DFT results

crystal	symmetry	system	functional	remark	calculated band gap [eV]
GeSi₅	P3m1	biaxially strained by +0.75% in the (0001) plane	GW (G₀W₀@PBE)	-	1.0
HfSiC₂	P-4m2	-	PBE+SOC	doubtful: so small a gap may close between the k-points	0.1
YSc₄GaN₆	P4mm	-	PBE0	-	1.7
ScInAlN3	Imm2	-1.5% uniaxial strain along [100]	r2SCAN meta-GGA	-	2.3